r2SCAN predicts that V2CrRu (Fm-3m) has a nearest neighbours (V–Cr) of 2.57 Å and a nearest neighbours (V–Ru) of 2.57 Å.